Simulation summary

AgH3NBr [P21/m], (010) surface, 11.8 Å film / HISS / electron affinity 2.12 eV
OScY3 [Pm-3m], neutral scandium vacancy, 35-atom cell, from the pure elements / r2SCAN / formation energy 1.53 eV
Ga2LaPdSi [C2], nickel on the silicon site, 1 in 5 / PBEsol / substitution energy 0.79 eV
Co5Cu2 [Immm] / r2SCAN / magnetic moment 1.32 μB/atom
Pd5Sc4Y [P4/mmm], platinum on the palladium site (site 2 of 3), 1 in 20 / PET-OMat-S (machine-learned potential) / substitution energy -0.73 eV
HfNi2Si2Ti (100) [Pmn2_1], 7.4 Å film / SevenNet-0 (machine-learned potential) / surface energy 1.89 J/m2
Pt4Ta (101) [I4/m], 13.3 Å film / PBEsol / work function 5.19 eV
Ba2CaSr [P4mm] / PBEsol / volume 51.8 Å³/atom